Task: estimate the effective-mass theory with HSE06 parameters and dopant level result for Si with 5×10¹⁶ cm⁻³ Ga at +0.27% strain (remark: the next with an even envelope).
Answer: separation from the next energy level 19.4 meV